Computed values

When a neutral C vacancy (site 3 of 3) in Ti6C5O (space group C2/m) (36-atom cell, from the pure elements) is calculated with DFT-PBEsol, the energy of formation is 0.91 eV.